Simulation summary

Calculations on a PtCs2F4Cl2(100) slab (No. 139) (13.9 Å thick layer) with HSE yield an ionization energy of 7.82 eV.

Calculations on the (100) surface of CdZn3S4 (Pmn21) (9.6 Å film) with r²SCAN yield an ionization energy of 6.30 eV.

Calculations on the (010) surface of Sn2BiSbTe5 (Cm) (12.4 Å film) with r²SCAN yield an ionization energy of 4.58 eV.

Calculations on the (11-20) surface of GaAl4P2As3 (R3m) (4.0 Å film) with HSE yield an ionization energy of 6.21 eV.

With rVV10, we obtain for a two-dimensional structure of SnZrS4 (No. 8) (1-layer slab) an ionization energy of 6.72 eV.

Calculations on a Cd2GeSe4(101) slab (No. 121) (15.7 Å thick layer) with HSE yield an ionization energy of 6.46 eV.

Calculations on a Zn3Cd2S4Se(100) slab (No. 119) (7.9 Å thick layer) with GGA-PBEsol yield an ionization energy of 5.83 eV.

Calculations on a two-dimensional structure of In8Te2Se3S3 with GGA-PBEsol (remark: doubtful) yield an ionization energy of 5.41 eV.

Calculations on the (110) surface of NaAuC2 (P4/mmm) (5.3 Å film) with LDA yield an ionization energy of 5.70 eV.

With HSE12s, we obtain for a ZnBeS2(010) slab (No. 31) (21.7 Å thick layer) an ionization energy of 6.71 eV.

Calculations on the (100) surface of Pb2AuI7 (P-1) (4.3 Å film) with GGA-PBEsol yield an ionization energy of 5.90 eV.

With GGA-PBEsol, we obtain for a Zn2HgTe3(100) slab (No. 119) (6.6 Å thick layer) an ionization energy of 5.02 eV.

With LDA, we obtain for a BiCa4Te2I(100) slab (No. 139) (6.3 Å thick layer) an ionization energy of 4.71 eV.

With r²SCAN, we obtain for a (001) film of CsAgCl2 (about 11 Å thick, with Au for the outermost Ag) an ionization energy of 5.33 eV.

With HSE, we obtain for a two-dimensional structure of B2S2O9 an ionization energy of 10.87 eV.

Calculations on a Bi2Se3(100) slab (No. 11) (7.2 Å thick layer) with r²SCAN yield an ionization energy of 5.85 eV.

Calculations on a neutral Se vacancy (3-fold site) in a sheet of Bi2SSe2 (35-atom cell) with GGA-PBEsol (remark: doubtful) yield an ionization energy of 5.72 eV.

Calculations on an AuCsF6(11-20) slab (No. 166) (8.1 Å thick layer) with GGA-PBEsol yield an ionization energy of 8.78 eV.

With HSE, we obtain for an AgLaSrSTe2(010) slab (No. 63) (7.2 Å thick layer) an ionization energy of 4.60 eV.

Calculations on a SnSr2(001) slab (No. 62) (5.0 Å thick layer) with r²SCAN yield an ionization energy of 1.90 eV.

With HSE12, we obtain for an InYSe3(010) slab (No. 11) (8.3 Å thick layer) an ionization energy of 6.61 eV.

Calculations on a Zn3CdSe2Te2(11-20) slab (No. 156) (10.5 Å thick layer) with LDA yield an ionization energy of 5.41 eV.

Calculations on a CdKRbO2(110) slab (No. 107) (5.6 Å thick layer) with SOGGA yield an ionization energy of 3.82 eV.

Calculations on the (11-20) surface of NaAg2TlSe2 (P-3m1) (6.7 Å film) with HSE yield an ionization energy of 5.24 eV.